DFT-r2SCAN predicts that the silver tin bismuth telluride AgSnBi2Te4 (P2/m, #10) (at p = 4 GPa) has a lattice constant a of 7.494 Å, a lattice constant b of 4.351 Å, a lattice constant c of 7.564 Å, a density of 8.234 g/cm³, a mean distance to the nearest neighbour of 3.027 Å and a shortest distance from Bi to its first shell of neighbours of 3.100 Å.